HfScAs (Pmm2) was studied in SevenNet-0 (machine-learned potential), where its energy of mixing from Sc2As and Hf2As in the P4/nmm structure equals 24.78 meV/atom.